DFT results

[B3LYP-D4/C-PCM with no outer waters] aqueous-phase [Ba(C2H4NO2)(OH)(H2O)6], distorted dodecahedral, singlet, ligand bound by 1 carboxyl O; ligand, in any protonation state: glycinate: barium–carboxyl oxygen bond length = 2.784 angstrom, Ba–O(hydroxide) bond distance = 2.636 angstrom, shortest Ba–O(water) distance = 2.778 angstrom, length of the longest barium–water bond = 2.996 angstrom